First-principles data

Q: What does r2SCAN+U (on a learned potential's structures, which DFT didn't relax again where its forces were small, with any size correction from that potential's own relaxations) give for tetragonal MgMnO₂ (space group #141) (ion: H, by: interstitial, directions: 1)?
A: The Em (H_i, lowest-barrier path) is 0.28 eV.

Task: estimate the r2SCAN (on a learned potential's structures, which DFT didn't relax again where its forces were small, with any size correction from that potential's own relaxations) result for rhombohedral CaMnO₂ (space group #166) (ion: H, by: interstitial, directions: 1).
Answer: Em (H_i, lowest-barrier path) 0.48 eV

Q: What does r2SCAN+U (on a learned potential's structures, which DFT didn't relax again where its forces were small, with any size correction from that potential's own relaxations) give for orthorhombic MnMoO₄ (space group #63) (ion: H, by: interstitial, directions: 1)?
A: The Em (H_i, lowest-barrier path) is 0.08 eV.

Q: What does r2SCAN (on a learned potential's structures, which DFT didn't relax again where its forces were small, with any size correction from that potential's own relaxations) give for monoclinic ScTaO₄ (space group #12) (ion: H, by: interstitial, directions: 1) (remark: here with no correction for the supercell's size)?
A: The Em (H_i, lowest-barrier path) is 0.5 eV.

Q: What does r2SCAN (on a learned potential's structures, which DFT didn't relax again where its forces were small, with any size correction from that potential's own relaxations) give for InGa2AlO6 (space group P21/m) (ion: H, by: interstitial, directions: 1)?
A: The Em (H_i, lowest-barrier path) is 0.18 eV.